Compound & Space group & Theory & Remark & Result \\
\hline
CdB2GeO6 & R-3 & r²SCAN & - & D$_{calc}$ 5.184 g/cm³; average nearest-neighbor distance 1.521 Å; lattice parameter a 4.696 Å; lattice constant c 15.23 Å; mean distance d$_{avg}$ of the 6 nearest atoms from the Cd site 2.319 Å \\
tetragonal FeCo$_2$Sb (iron cobalt antimonide) & I4/mmm, #139 & PBEsol & - & D$_{calc}$ 9.707 g/cm³; average nearest-neighbor distance 2.563 Å; lattice parameter a 3.893 Å; lattice constant c 6.672 Å; mean distance d$_{avg}$ of the 12 nearest atoms from the Co site 2.626 Å \\
Ta3W4Ti & Pmm2 & r²SCAN & - & D$_{calc}$ 16.23 g/cm³; average nearest-neighbor distance 2.623 Å; lattice parameter a 5.129 Å; lattice parameter b 5.181 Å; lattice constant c 5.106 Å; mean distance d$_{avg}$ of the 14 nearest atoms from the Ti site 2.989 Å \\
tetragonal Al$_5$P$_2$As$_2$Sb & I-4m2, #119 & r²SCAN & - & D$_{calc}$ 3.372 g/cm³; average nearest-neighbor distance 2.447 Å; lattice parameter a 4.030 Å; mean distance d$_{avg}$ of the 4 nearest atoms from the Al site 2.467 Å \\
tetragonal LiTaN$_2$ (lithium tantalum nitride) & I-42d, #122 & r²SCAN & - & D$_{calc}$ 6.833 g/cm³; average nearest-neighbor distance 1.994 Å; lattice parameter a 4.799 Å; lattice constant c 9.114 Å; mean distance d$_{avg}$ of the 4 nearest atoms from the Ta site 1.939 Å \\
LiGaTe2 & P-4m2 & r²SCAN & - & D$_{calc}$ 4.646 g/cm³; average nearest-neighbor distance 2.667 Å; lattice parameter a 4.262 Å; lattice constant c 6.531 Å; mean distance d$_{avg}$ of the 4 nearest atoms from the Te site 2.685 Å \\
triclinic Hf$_2$Cl$_4$IBr$_3$ & P1, #1 & HSE06+D3 & - & D$_{calc}$ 4.308 g/cm³; average nearest-neighbor distance 2.481 Å; lattice parameter a 6.222 Å; lattice parameter b 6.502 Å; lattice constant c 8.425 Å; mean nearest-neighbour distance of Br 2.451 Å \\
tetragonal BaCu$_2$Bi$_2$ intermetallic & P4/nmm, #129 & PBEsol & - & D$_{calc}$ 9.179 g/cm³; average nearest-neighbor distance 2.865 Å; lattice parameter a 4.771 Å; lattice constant c 10.85 Å; average distance from the Bi site to its first coordination shell 2.746 Å \\
tetragonal BaMgPt$_2$Si (barium magnesium platinum silicide) & I-4m2, #119 & r²SCAN & - & D$_{calc}$ 9.117 g/cm³; average nearest-neighbor distance 2.718 Å; lattice parameter a 4.350 Å; lattice constant c 11.16 Å; mean distance d$_{avg}$ of the 4 nearest atoms from the Si site 2.545 Å \\
tetragonal WRuAg$_2$ intermetallic & I-4m2, #119 & r²SCAN & - & D$_{calc}$ 13.44 g/cm³; average nearest-neighbor distance 2.780 Å; lattice parameter a 4.005 Å; lattice constant c 7.716 Å; mean distance d$_{avg}$ of the 12 nearest atoms from the Ag site 2.798 Å \\
rhombohedral CsNaLiP (cesium sodium lithium phosphide) & R3m, #160 & HSE06 & - & D$_{calc}$ 2.627 g/cm³; average nearest-neighbor distance 2.910 Å; lattice parameter a 4.634 Å; lattice constant c 19.76 Å; mean distance d$_{avg}$ of the 6 nearest atoms from the P site 2.752 Å \\
TiCo7 & Fm-3m & r²SCAN & doubtful & D$_{calc}$ 8.444 g/cm³; average nearest-neighbor distance 2.520 Å; lattice parameter a 7.128 Å; mean distance d$_{avg}$ of the 12 nearest atoms from the Co site 2.520 Å \\
monoclinic Y$_3$AlGeO$_8$ & Cm, #8 & r²SCAN & - & D$_{calc}$ 4.858 g/cm³; average nearest-neighbor distance 1.982 Å; lattice parameter a 12.82 Å; lattice parameter b 3.192 Å; lattice constant c 10.12 Å; lattice angle β of the conventional cell 125.3 degrees \\
orthorhombic W$_2$Ru$_5$Cu intermetallic & Amm2, #38 & r²SCAN & - & D$_{calc}$ 14.07 g/cm³; average nearest-neighbor distance 2.655 Å; lattice parameter a 4.320 Å; lattice parameter b 5.470 Å; lattice constant c 9.353 Å; mean distance d$_{avg}$ of the 12 nearest atoms from the Cu site 2.684 Å \\
RhIr2Al3 & P4/mmm & r²SCAN & - & D$_{calc}$ 11.80 g/cm³; average nearest-neighbor distance 2.583 Å; lattice parameter a 2.988 Å; lattice constant c 8.961 Å; mean distance d$_{avg}$ of the 8 nearest atoms from the Ir site 2.594 Å \\
trigonal In$_4$As$_3$Sb & P3m1, #156 & r²SCAN & - & D$_{calc}$ 5.546 g/cm³; average nearest-neighbor distance 2.670 Å; lattice parameter a 4.390 Å; lattice constant c 14.46 Å; mean distance d$_{avg}$ of the 4 nearest atoms from the In site 2.697 Å \\